Computed values

elementary step SiH2CH3* → CH3* + SiH2* on Si-terminated RhSi(011) in the MnP structure (b < a < c setting)
functional: RPBE//rev-vdW-DF2
activation energy from the adsorbed reactant: 0.85 eV

Si(OEt)4 adsorbed on bare Si(100), with buckled dimers (p(2×2)), coverage 0.85 per nm², reacted: split into SiC6H15O3 (on Si) and C2H5O (on Si), 1 Si-O and 1 C-H bonds opened and 1 Si-H bond formed
functional: r²SCAN+rVV10
remark: this method missed its lab check; other products may be lower
energy change on reactive adsorption of the gas-phase molecule (negative if exothermic): -2.34 eV

In-Ga-O in the amorphous phase (In:Ga at. ratio 1:2), O atom (bonded to 1 In and 2 Ga; to 2 In and 2 Ga without the defect; 3.05 Å from the defect) at an O vacancy holding one H (charge +1; as H on metal; the missing O was bonded to 4 In; nearest metals In at 2.1 Å, In at 2.2 Å, In at 2.3 Å, Ga at 3.3 Å and In at 3.6 Å)
functional: HSE06 on r²SCAN geometries
remark: such values missed their lab check; a learned potential made the glass
oxygen-17 quadrupolar coupling C_Q: 3.55 MHz

hydrogen interstitial close to the amorphous Al2O3/amorphous SiO2 interface, 4.9 Å inside a-Al2O3 from interface 2, coordinated by 1 O (q = +1) or 2 Al (q = -1)
functional: DFT-r2SCAN
remark: one site in one model; a metastable level in HSE06; includes a wider rearrangement of the stack; the H stays a proton, with its electrons on the stack's own atoms; not converged with the cell's size; the same calculation in HSE06 missed its lab check
0/-1 trap level above the valence band edge of amorphous Al2O3: 1.20 eV

F-43m phase of SiGe with Ga-for-Ge substitution at 6.25% of the Ge positions (doping level 1.5×10²¹ cm⁻³), periodically doped ordered alloy, neutral impurities, r2SCAN cell parameters from before doping, excluding SOC
functional: TASK on r²SCAN geometries
remark: not checked against measurements
Fermi energy below the valence band edge for jellium doping of the pure host to the same hole density: 0.499 eV

C2H6 adsorbed on bare rutile TiO2(110), coverage 0.87 per nm², intact
functional: RPBE-D3//r²SCAN+rVV10
remark: depends on the slab's thickness
adsorption energy, negative when adsorption is favourable: -0.43 eV

isolated neutral I–Cs diatomic system, lowest electronic state found, classical scattering, repulsive part of the potential, vs. center-of-mass energy
functional: scalar-relativistic CCSD(T)
remark: not checked against measurements
σm at 100 eV: 6.83 Å²
σm at 300 eV: 4.11 Å²

amorphous InGaZnO_x (In/Ga/Zn molar ratio 2/1/1), O atom (bonded to 1 In, 1 Ga and 1 Zn; 2.46 Å from the defect) at interstitial H (charge -1; as H on metal; nearest metals In at 1.8 Å, In at 1.9 Å, Ga at 2.8 Å, In at 3.4 Å and Ga at 3.5 Å)
functional: LAK on r²SCAN geometries
remark: such values missed their lab check; a learned potential made the glass; usually not the lowest form at this charge
oxygen-17 quadrupolar coupling C_Q: 3.75 MHz